| compound | case | functional | remark | result |
|---|---|---|---|---|
| α-cristobalite SiO2(101) with 4.9 single silanols per nm², then modified (added HF: 0.6 per nm²) | recoil ejection of F from the surface, kick along the outward normal to the F atom, which has 1 F-Si bond to the surface and lies 1.62 Å below the highest atom, 1.63 nm² cell at 0 K, one trajectory after a recoil of 8.628 eV | r2SCAN molecular dynamics | - | surface-normal KE of F (t = 5.99 fs) 6.80 eV; surface-normal KE of F (t = 12.99 fs) 4.72 eV; surface-normal KE of F (t = 19.84 fs) 3.47 eV; surface-normal KE of F (t = 30.34 fs) 2.49 eV; surface-normal KE of F (t = 39.34 fs) 2.12 eV; surface-normal KE of F (t = 51.34 fs) 1.76 eV |
| hydroxylated monoclinic HfO2(001), with 7.6 bridging OH per nm², then modified (added HF: 0.9 per nm²) | recoil ejection of F from the surface, single trajectory, F bonded to 1 surface Hf atom and 0.08 Å lower than the highest atom, given 8.409 eV of kinetic energy along the outward normal, 1.06 nm² supercell, T = 0 K | r2SCAN molecular dynamics | the fragment may still share charge with the slab where its flight was stopped | surface-normal KE of F (t = 50.67 fs) 3.04 eV |